First-principles data

bare Cu(111) slab, surface Cu atom (bonded to 9 Cu, and to Cl of the adsorbate; 0.2 Å above the adsorbate-free surface's top heavy atom; one of 2 alike) beside intact adsorbed ZnCl2, θ = 1.14 nm⁻²; PBEsol ΔSCF on r2SCAN+rVV10 geometries (remark: its lab check passed, but had no case like this; at best metastable, as a reacted form is lower); core-level Cu 2p3/2 binding energy (from the Fermi level, calibrated to one measured line): 932.48 eV; core-level Cu 2p3/2 binding-energy shift (relative to the substrate's own line): -0.33 eV